DFT results

formula & symmetry & functional & computed bandgap energy [eV] \\
\hline
In$_{2}$HfO$_{5}$ & Pnma & HSE & 3.12 \\
SrPdV2O8 & P-3m1 & HSE & 3.22 \\